First-principles data

crystal	symmetry	theory	max. long-lived d moment (PM state) [μB]	max. d-shell μ_inst [μB]	quasiparticle mass renormalization
tungsten vanadium tin sulfide (WV₂SnS₈)	P2/m, No. 10	PBEsol+DMFT	1.448	2.214	2.135